First-principles data

DFT-LDA gives Rb4ZnAs2 in R-3m a mean atomic volume of 37.4 Å³ per atom.

MACE-MPA-0 (machine-learned potential) predicts that Au$_2$SnCuIn$_2$ in C2 (remark: without LO-TO splitting) has a highest optical phonon frequency at Γ of 170 cm⁻¹.

PBEsol+U+D4 predicts that ZnHgS2 in P3m1 (remark: without LO-TO splitting) has a highest optical phonon frequency at Γ of 341 cm⁻¹.

HSE06 hybrid DFT predicts that Fe2CuAl3 in P4/mmm has an electronic density of states near the Fermi level (within about 0.2 eV) of 0.231 states/eV per atom.

PBE0 predicts that In2Al4P3As3 in P3m1 (-2% biaxial strain in the (0001) plane) has a calculated smallest valence-to-conduction band gap at the same k-point of 2.342 eV.

DFT (PBEsol) gives LiBSe2 in I-42d (at 1.5 GPa) a lowest optical phonon frequency at Γ (imaginary shown as negative) of 84.81 cm⁻¹, a mean electronic dielectric constant ε$_∞$ of 6.468, a mean long-wavelength refractive index of 2.543 and a birefringence n$_∥$ − n$_⊥$ relative to the optic axis of -0.003.

DFT (PBEsol) gives La$_2$Co$_2$O$_3$S$_2$ in I4/mmm (remark: not the ground state) a formation energy from the elements of -1.96 eV atom⁻¹.

r2SCAN+D4 predicts that CaHOF in R3m (+1.6% biaxial strain parallel to (0001)) (remark: without LO-TO splitting) has a highest optical phonon frequency at Γ of 3653 cm⁻¹.

r2SCAN meta-GGA predicts that Sc$_4$Zr$_2$Pd$_5$Pt in C2/m has a D$_{calc}$ of 8.037 g cm⁻³, a mean nearest-neighbour (NN) spacing of 2.740 angstrom, a length of lattice vector a of 5.556 angstrom, a lattice parameter b of 15.06 angstrom, a length of lattice vector c of 5.556 angstrom and a β angle of the conventional unit cell of 104.4 degrees.

HSE06 hybrid DFT gives AuCu3-type YTl$_3$ a calculated band gap E$_g$ of 0.00 eV. In the lab, it shows a band gap of 0 eV (L1_2, a metal, no gap).

MS0 predicts that Al$_2$PSb in R3m has a mean atomic volume of 24.9 Å³ per atom.

MS2 predicts that Be5Pt in F-43m has a mean atomic volume of 8.8 Å³ per atom.

PBEsol+D3 predicts that Be$_3$Zn$_3$S$_4$Te$_2$ in P3m1 has an electron effective mass m* of 0.21 m_0.

r2SCANh+SOC predicts that CaMg$_2$ZnBi$_2$N$_6$ in P1 has a calculated band gap E$_g$ of 1.23 eV.

r2SCAN meta-GGA predicts that ThNF in R$\bar{3}$m (+0.75% biaxial strain parallel to (0001)) has a strain energy E$_s$ of 1.522 meV/atom and an average in-plane stress (σ$_{xx}$ + σ$_{yy}$)/2 (tensile > 0) of 2.036 GPa.

GW (G0W0@HSE06) predicts that Nb$_2$Os$_3$Sn$_2$ in R3m has a calculated band gap E$_g$ of 0.31 eV.